First-principles data

- ordered In0.8Al0.2P0.4Sb0.6 in Imm2, #44, (010)-oriented surface, thickness t = 4.4 Å: HSE computed band gap 1.02 eV
- Al2 Ga3 N1 P4, slab cut parallel to the (010) plane, slab thickness of about 8 Å, indexed in the ordered cell, P atoms nearest the surface replaced with As: GGA-PBEsol computed band gap 1.40 eV
- ordered W0.5Mo0.5S0.5Se1.5 in P21/m, #11, freestanding sheet, layer count 4: TM computed band gap 1.07 eV
- Ta-Ni compound TaNi3, slab cut parallel to the (0001) plane, ≈13-Å-thick layer: HSE computed band gap 0.00 eV
- Ge1 Mo1 Pt2 Si2 in Pmc21, #26, (110)-oriented surface, thickness t = 9.8 Å: HSE computed band gap 0.00 eV
- Cs2BaCd2O4 in C2/m, (010) surface, 4.0 Å film: rVV10 computed band gap 1.50 eV
- Nb-Rh compound Nb2Rh in I4/mcm, #140, (101)-oriented surface, thickness t = 6.0 Å: HSE computed band gap 0.00 eV
- Mg-Pt-Cu-In compound MgPtCuIn in F-43m, #216, (110)-oriented surface, thickness t = 11.2 Å: r²SCAN computed band gap 0.00 eV
- Y-Rh-Ni compound Y3RhNi in P21/m, #11, (010)-oriented surface, thickness t = 3.9 Å: r²SCAN computed band gap 0.00 eV
- KNaTl2Cl8 in I-4: AM05 computed band gap 2.16 eV
- AgCd2AlS4 in I-42m, (100) surface, 11.5 Å film: DFT-LDA computed band gap 1.04 eV
- Cr-Pt compound CrPt5 in Cmmm, #65: HSE computed band gap 0.00 eV
- Ni-Ag compound Ni5Ag3 in Fmmm, #69: r²SCAN computed band gap 0.00 eV
- Y-Ti-Cu-Pd compound YTiCu5Pd in Pmm2, #25: HSE computed band gap 0.00 eV
- Fe-Rh-Au compound Fe2RhAu, slab cut parallel to the (100) plane, ~8 Å thick ({110} of the parent tetragonal lattice): vdW-DF-C09 computed band gap 0.00 eV
- Sc-Ni-Zn compound Sc2Ni3Zn in P63/mmc, #194, (10-10)-oriented surface, thickness t = 8.6 Å: r2SCAN+rVV10 computed band gap 0.00 eV